First-principles data

theta-Al₂O₃, complex formed by fluorine replacing oxygen and fluorine replacing oxygen, charge +1, spin 1/2, on the O site with 3 Al at a mean 1.83 Å and the O site with 3 Al at a mean 1.79 Å, about C1 symmetry, nucleus: F with 3 Al at 1.84 to 1.98 Å, part of the defect, 1.9 Å from the atom with the most spin
functional: DFT-HSE06
remark: this charge is never the stable one; in a test radical the isotropic part was over 25% off the all-electron value
a_iso(¹⁹F): 1619 MHz
axial component b of the fluorine-19 hyperfine interaction (A∥ = a_iso + 2b): 120 MHz

HfZrO₄ (space group Pc), complex formed by fluorine replacing oxygen and lanthanum replacing hafnium, polar orthorhombic phase, Hf and Zr in alternate (001) planes, charge -1, spin 1/2, on the O site with 1 Hf and 2 Zr at a mean 2.11 Å, about C1 symmetry, nucleus: F with 2 Zr at 2.16 to 2.19 Å and 1 La at 2.44 Å, part of the defect, 2.16 Å from the atom with the most spin
functional: DFT-HSE06
remark: in a test radical the isotropic part was over 25% off the all-electron value
a_iso(¹⁹F): -2.64 MHz
axial component b of the fluorine-19 hyperfine interaction (A∥ = a_iso + 2b): 6.92 MHz

monoclinic HfO₂ (space group P2₁/c), complex formed by barium replacing hafnium and interstitial fluorine, charge 0, spin 1/2, about C1 symmetry, nucleus: F with 3 Hf at 2.17 to 2.66 Å, 2 O at 2.27 to 2.37 Å and 1 Ba at 2.40 Å, part of the defect, 3.02 Å from the atom with the most spin
functional: DD-PBE0 on HSE06 geometries
remark: a lower, rearranged state exists
a_iso(¹⁹F): -2.41 MHz
axial component b of the fluorine-19 hyperfine interaction (A∥ = a_iso + 2b): 2.08 MHz
spin-up minus spin-down electron count in the atom's Voronoi cell: 0.001 electrons